one-shot HSE06 on r2SCAN+rVV10 orbitals and geometries run on a free-standing (101) film of 6 cation layers cut from anatase (I41/amd) TiO2, 2×1 cell, bare, doped with 1 Sr for Ti and 1 O vacancy per 39 Å² cell, dopants in the outermost cation layer (remark: not checked against measurements; includes a lasting rearrangement of the host; the k-mesh can miss a band edge) finished: ionization potential (IP) at the face nearest the dopants = 6.33 eV, ionization energy I of the face farther from the dopants = 8.35 eV
HSE06 on r2SCAN geometries run on a-In–Ga–Zn–O with cation ratio In:Ga:Zn = 2:1:3, Zn atom (neighbours O at 1.99, 2.05 and 2.06 Å; H at 1.60 Å; nearest metal Zn at 2.70 Å; 1.6 Å from the defect) at an O vacancy holding two H (charge 0; as two H on metals; the missing O was bonded to 2 In and 2 Zn; nearest metals In at 2.2 Å, In at 2.2 Å, Zn at 2.4 Å, Zn at 3.1 Å and Zn at 3.1 Å) (remark: such values missed their lab check; a learned potential made the glass) finished: zinc-67 quadrupolar coupling C_Q = -23.1 MHz, electric-field-gradient (EFG) asymmetry η = 0.61
HSE06 on r2SCAN geometries run on a-InGaO (In:Ga = 1:5), O atom (bonded to 4 Ga; 2.47 Å from the defect) at interstitial H (charge -1; as H on metal; nearest metals Ga at 1.7 Å, Ga at 1.8 Å, Ga at 2.7 Å, Ga at 3.2 Å and Ga at 3.2 Å) (remark: such values missed their lab check; a learned potential made the glass; usually not the lowest form at this charge) finished: oxygen-17 quadrupolar coupling C_Q = 2.17 MHz
RPBE run on Ge at the Σ5 (210)[001] symmetric tilt grain boundary in fcc Ir, one solute atom per 0.83 nm² (remark: the same calculation in r2SCAN missed its lab check) finished: segregation energy at the most stable site, relative to a substitutional site in bulk Ir (negative = favorable segregation) = -1.15 eV
ωB97M-V//ωB97X-D3(BJ) run on gas-phase dissociative ionization e⁻ + Pt(MeCp)HMe2 → Pt(MeCp)Me2 + H⁺ + 2 e⁻ (remark: not checked against measurements) finished: reaction threshold energy from thermochemistry at 0 K = 16.30 eV
r2SCAN meta-GGA run on oxygen interstitial defect in amorphous In-Ga-Zn oxide of metal composition In:Ga:Zn = 10:1:1, at a site where it rests at charge 0 as a peroxide ion, with O bonded to In at 2.17 Å, In at 2.21 Å, and O bonded to In at 2.16 Å, In at 2.24 Å (remark: a learned potential made the glass; not checked against measurements, and a related check on crystals missed; the RPA puts such levels lower in energy; one site in one model; includes a lasting rearrangement of the glass) finished: charge-state transition level (2-/0) under the CBM = 0.13 eV
r2SCAN with half a core hole run on a-InGaO (In:Ga = 1:1), O atom (neighbours In at 2.04 Å (which has 5 O), In at 2.06 Å (6 O), In at 2.10 Å (5 O); 2.69 Å from the defect) at an O vacancy (charge 0; the missing O was bonded to 3 In and 1 Ga; nearest metals In at 1.7 Å, Ga at 1.8 Å, In at 2.2 Å, In at 2.6 Å and Ga at 3.0 Å), 1 eV broadening, energy scale calibrated to ZnO's measured peak (remark: not checked against measurements; a learned potential made the glass) finished: peak absorption cross section at the oxygen K edge (1st peak out of 3) = 0.90 Mb, oxygen K-edge photoabsorption cross section at peak 2 of 3 = 0.83 Mb, σ_abs at the 3rd of 3 O K-edge peaks = 0.67 Mb
PBEsol ΔSCF on r2SCAN geometries run on monoclinic hafnium oxide (space group P2₁/c, no. 14), indium replacing hafnium paired with silicon replacing hafnium, charge -1, atom: O with 1 Si at 1.63 Å, 1 Hf at 2.04 Å and 1 In at 2.23 Å, 1.6 Å from the defect (remark: such values missed their lab check) finished: O 1s XPS chemical shift vs. the equivalent site in the defect-free crystal = 0.54 eV, O 1s XPS chemical shift vs. the mean of all oxygen sites in the defect-free crystal = 0.30 eV
r2SCAN meta-GGA run on trimolybdenum silicide (Mo₃Si) (space group Pm-3n, no. 223), V_Si–N complex, N next to 4 Mo, one Mo atom moved from its own site to a site of Si, including the vacancy's formation, N taken from N2 gas, removed Si referred to the pure element (remark: not checked against measurements) finished: heat of solution without zero-point correction = 3.95 eV, solution energy E_sol including zero-point energy = 3.97 eV
r2SCAN meta-GGA run on dangling O bond (one Ge back-bond) in the near-interface region of GeO₂ on Ge(110), 1.6 Å into the amorphous GeO2 from interface 1, Fermi level at the VBM of Ge, against H2 molecules (remark: one site in one model; the defect moves or rebonds away from this site; its rebonding leaves an atom further out short of a bond; not checked against measurements) finished: formation energy in charge state 0, referenced to the H-passivated site = 1.34 eV
r2SCAN on HSE06 geometries run on HfZrO4 (space group Pc), W on Hf's site next to a vacancy of Hf, polar orthorhombic phase, Hf and Zr in alternate (001) planes, charge -1, spin 1/2, about C1 symmetry (remark: this charge is never the stable one) finished: spin population summed over all Hf atoms = -0.01 electrons, spin population summed over all O atoms = 1.02 electrons, spin population summed over all W atoms = 0.00 electrons, spin population summed over all Zr atoms = -0.01 electrons
DD-r2SCAN run on zinc-blende gallium arsenide, interstitial nitrogen atom, in its lowest form at each charge finished: relaxation volume (charge state -1, electron reservoir at the VBM) = 10.7 Å³, relaxation volume (charge state -1, electron reservoir at the CBM) = -7.4 Å³, (dE_f/dε_∥)_min over orientations, (001) biaxial strain, tension positive, q = -1, EF = E_VBM = -116 meV/%, upper bound over defect orientations of the formation energy change per unit tensile biaxial strain in the (001) plane, charge -1, Fermi level at VBM = 59 meV/%, strain derivative of the defect formation energy for uniaxial stress along [110] (tensile strain positive), charge state -1, EF at the VBM, minimum over defect orientations = -66 meV/%, max ∂E_form/∂ε for [110] uniaxial stress, tension positive, maximum taken over orientations, charge state q = -1, εF = VBM = 52 meV/%